First-principles data

According to PBE0-D3(BJ)//ωB97X-D3(BJ), the gas-phase dissociation SnF3Cl → SnF2Cl + F (remark: not checked against measurements) has a bond dissociation energy (BDE) at 0 K of 4.40 eV.

According to ωB97M-V//ωB97X-D3(BJ), cleavage of the Rh(CO)2–Cl bond in gas-phase RhCl(CO)2 (remark: not checked against measurements) has a bond dissociation energy (BDE) at 0 K of 3.67 eV.

According to B2GP-PLYP-D3(BJ)//ωB97X-D3(BJ), the gas-phase dissociation SiH3CH2SiH2Me → SiH3CHSiH2CH3 + H (parent molecule: 1,3-disilabutane) (remark: not checked against measurements) has a bond dissociation energy (BDE) at 0 K of 4.12 eV.

At the PBE0-D3(BJ)//ωB97X-D3(BJ) level, the gas-phase dissociation S2 → S + S (parent molecule: disulfur) (remark: not checked against measurements) shows a bond dissociation energy (BDE) at 0 K of 4.60 eV.

At the r²SCAN-D4//ωB97X-D3(BJ) level, the gas-phase dissociation MgI2 → MgI + I (remark: not checked against measurements) shows a bond dissociation energy (BDE) at 0 K of 3.34 eV.

According to PBE0-D3(BJ)//ωB97X-D3(BJ), the gas-phase dissociation SiCl3(OMe) → SiCl2(OMe) + Cl (remark: not checked against measurements) has a bond dissociation energy (BDE) at 0 K of 4.70 eV.

According to r²SCAN-D4//ωB97X-D3(BJ), cleavage of the ReCl–O bond in gas-phase ReOCl (remark: not checked against measurements; a ground state's spin is unsure) has a bond dissociation energy (BDE) at 0 K of 7.13 eV.

At the r²SCAN-D4//ωB97X-D3(BJ) level, the gas-phase dissociation MoCp2(OMe)2 → MoCp(OMe)2 + Cp (remark: not checked against measurements) shows a bond dissociation energy (BDE) at 0 K of 2.27 eV.